- ScTlIn2Cl6 [R3]: DD-r2SCANH calculated largest eigenvalue gap in the neighborhood of the Fermi level 4.903 eV, calculated E$_{LUMO}$ − E$_{HOMO}$ 4.903 eV
- Al1 Ga4 In1 N6 [R3, rhombohedral], neutral antisite Al on the Ga sublattice (site 2 of 2), periodic cell with 24 atoms: HSEsol calculated largest eigenvalue gap in the neighborhood of the Fermi level 3.029 eV, calculated E$_{LUMO}$ − E$_{HOMO}$ 3.029 eV